DFT results

When NaAgCuAuS$_2$ [P2/m] is calculated with r2SCAN, the volume is 20 Å³/atom.
We ran r2SCAN on YBiO4 [P21/c] and found that its volume is 14 Å³/atom.
We ran r2SCAN on GeNbO$_4$ [Pna2$_1$] (spin polarisation off) and found that its volume is 12 Å³/atom.
When BiAuSc$_2$O$_6$ [C2/m] is calculated with r²SCAN+rVV10, the volume is 14 Å³/atom.
We ran r²SCAN+rVV10 on MnAuNbS$_4$ [Cm] and found that its volume is 18 Å³/atom.
When W$_5$AuBi [P4mm] is calculated with r2SCAN, the volume is 19 Å³/atom.
We ran r2SCAN on Ag3GaSiO5 [P-3m1] and found that its volume is 18 Å³/atom.
We ran HSE06+D3 on BiPtTiO6 [P212121] and found that its volume is 12 Å³/atom.
We ran r2SCAN on CuPt-type In$_{0.5}$Ga$_{0.5}$P and found that its volume is 23 Å³/atom.
When Pd4SnH2 [C2] is calculated with r2SCAN, the volume is 12 Å³/atom.
When B$_{11}$O$_3$S$_9$ [P3] is calculated with r²SCAN+rVV10, the volume is 13 Å³/atom.
When NaFe4N4 [I4/m] is calculated with r2SCAN, the volume is 11 Å³/atom.
We ran r2SCAN on Ni8Pd [I4/mmm] and found that its volume is 11 Å³/atom.
We ran r2SCAN on Ba$_2$OsO$_3$N [Cmcm] and found that its volume is 15 Å³/atom.
When LaZrF$_7$ [C2/m] is calculated with r²SCAN+rVV10, the volume is 14 Å³/atom.
When Cs5KAsI3 [P21/c] is calculated with r2SCAN, the volume is 54 Å³/atom.